DFT results

When ZnPt2Rh (space group No. 123) is calculated with DFT-LDA, the electronic density of states near the Fermi level (within about 0.2 eV) is 0.763 states/eV per atom and the Fermi velocity averaged over the Fermi surface is 4.410 10⁵ m/s.
We ran TPSS on CdMg5Te6 (space group No. 157) (remark: doubtful: it includes the strain energy of another functional's geometry) and found that its enthalpy of formation is -0.84 eV atom⁻¹.
When Pb2TeSe6 (space group No. 12) is calculated with OFR2 (remark: doubtful), the electronic density of states near the Fermi level (within about 0.2 eV) is 0.181 states/eV per atom.
When Ga3InP3Sb (space group No. 156) ((11-20) biaxial strain, ε = -1.6%) is calculated with r²SCAN+D3(BJ)-ATM+SOC, the calculated band gap Eg is 0.00 eV.
When NiCdC2O6 (space group No. 148) ((0001) biaxial strain, ε = +2%) is calculated with vdW-DF-cx, the net magnetic moment μ is 0.20 Bohr magnetons per atom.
We ran GLLB-SC on SnPbMgS3 (space group No. 156) and found that its electron effective mass is 0.33 m₀.
We ran r2SCAN meta-GGA on B2 AlIr ([001] axis strained uniaxially by -2.25%) and found that its electronic density of states near the Fermi level (within about 0.2 eV) is 0.325 states/eV per atom, its Fermi velocity averaged over the Fermi surface is 3.267 10⁵ m/s, its energy relative to the unstrained structure is 6.979 meV per atom and its applied uniaxial stress (σ > 0 for tension) is -7.757 GPa.
We ran r2SCAN meta-GGA on Li3MgLa2Pd4 (space group C222) (remark: doubtful) and found that its alloy formation enthalpy from the I4/mmm parent compounds Mg2LaPd2 and Li2LaPd2 is -10.79 meV per atom.
When Cu2InAlSe4 (space group I-4) is calculated with PET-OMAD-S (machine-learned potential), the VRH shear modulus G is 22.73 GPa, the VRH-averaged elastic modulus E is 61.03 GPa, the elastic tensor component C11 is 82.33 GPa, the elastic tensor component C12 is 54.83 GPa, the elastic tensor component C13 is 56.12 GPa and the elastic tensor component C33 is 82.57 GPa.
When BSi2P (space group No. 122) is calculated with PBEsol+D3 (remark: without LO-TO splitting), the highest-frequency Γ mode without LO–TO splitting is 779 cm-1.
When Mg2HfGe3O10 (space group Cm) is calculated with r2SCAN meta-GGA, the average high-frequency dielectric constant is 3.571 and the zero-frequency electronic refractive index (directional average) is 1.890.
When GaLa3C (space group No. 221) is calculated with HSE06 hybrid DFT, the V/N is 28.1 Å3/atom.
We ran HISS+SOC on Cd2HgS2Se (space group No. 160) and found that its bulk modulus K is 62 GPa.
When GaVO3 (space group No. 148) is calculated with r2SCAN meta-GGA, the calculated band gap Eg is 0.15 eV.
When Hf3MgN4 (space group No. 221) (shear strain of +1.2% between the [001] and [110] directions) is calculated with DFT (PBEsol), the electronic density of states near the Fermi level (within about 0.2 eV) is 0.150 states/eV per atom, the energy relative to the unstrained structure is 0.836 meV per atom and the τ is 2.025 GPa.
When BiLaK2Te4 (space group No. 10) is calculated with r2SCAN meta-GGA, the frequency of the lowest Γ-point optical mode (negative values denote imaginary frequencies) is 34.05 cm-1, the average high-frequency dielectric constant is 7.357 and the zero-frequency electronic refractive index (directional average) is 2.712.